First-principles data

Crystal & Case & Functional & Remark & log10 of the forward rate constant in s⁻¹ at 250 °C \\
\hline
TiN (100), bare & reaction C8H17S* → C8H16 + SH* at a full inhibitor layer of 1-octanethiol (bound by OctSH → C8H17S* + ½ H2; 5.6 per nm²), surface cell area 1.78 nm² & transition-state theory on optB88-vdW//r2SCAN+rVV10 & r2SCAN+rVV10 missed its lab check on layers' densities and losses; with estimated vibrations & -14.4 \\
amorphous HfO$_2$ with 6.7 OH/nm² & reaction C8H11O2Si* + H* → C6H6 + C2H6O2Si* at a full inhibitor layer of trimethoxy(phenyl)silane (bound by SiPh(OMe)3 + H* → SiC8H11O2* + CH4O; 2.5 per nm²), surface cell area 1.19 nm² & transition-state theory on ωB97M-V//r2SCAN+rVV10 & r2SCAN+rVV10 missed its lab check on layers' densities and losses; one patch of a glass that a learned potential made; other bonds change too; with estimated vibrations & -4.0 \\